* MgSc₃Pd₁₂ (P4/mmm, No. 123), neutral Mg_Pd center (site 1 of 5), 32-atom supercell, referenced to the pure elements: PBEsol formation energy 0.05 eV
* VPt2Se4Te2 (C2/m), neutral V-on-Te antisite, 27-atom cell, from the pure elements: rVV10 formation energy 1.25 eV
* Cs₂OsO₂F₄ (C2/m, No. 12), neutral V_O center, 36-atom supercell, referenced to the pure elements: r²SCAN+D3(BJ)-ATM formation energy 3.38 eV
* CsMg₃CdAs₃ (Pmm2, No. 25), neutral V_Cs center, 32-atom supercell, referenced to the pure elements: HSE06 (remark: doubtful: it includes the strain energy of another functional's geometry) formation energy 3.15 eV
* TiV₂Mn (Immm, No. 71), neutral Ti_V center, 36-atom supercell, referenced to the pure elements: HSE06 (remark: doubtful: it includes the strain energy of another functional's geometry) formation energy 0.23 eV
* MnAu2Al (P4/mmm), neutral Au vacancy, 32-atom cell, from the pure elements: HSE06 (remark: not the ground state; doubtful: it includes the strain energy of another functional's geometry) formation energy 0.83 eV
* La6CoTe2 (P31m), neutral La vacancy (14-fold site), 27-atom cell, from the pure elements: LDA (remark: doubtful: it includes the strain energy of another functional's geometry) formation energy 1.99 eV
* CdHg₅Te₆ (P1, No. 1), neutral Hg_Te center (site 6 of 6), 24-atom supercell, referenced to the pure elements: r2SCAN formation energy 1.45 eV
* Pb6S2Se3Te (P3m1), neutral Pb vacancy (site 6 of 6), 36-atom cell, from the pure elements: PET-MAD-S 1.6 (machine-learned potential) formation energy 1.30 eV
* ZrRhAl₅ (P4/mmm, No. 123), neutral V_Rh center, 28-atom supercell, referenced to the pure elements: LDA (remark: doubtful: it includes the strain energy of another functional's geometry) formation energy 3.49 eV
* Ba3AlN3 (P63/m), neutral Al vacancy, 42-atom cell, from the pure elements: HSE06 (remark: doubtful: it includes the strain energy of another functional's geometry) formation energy 5.76 eV
* Ni5GaBi (P4/mmm), neutral Bi-on-Ni antisite (12-fold site), 28-atom cell, from the pure elements: LDA (remark: doubtful: it includes the strain energy of another functional's geometry) formation energy 3.29 eV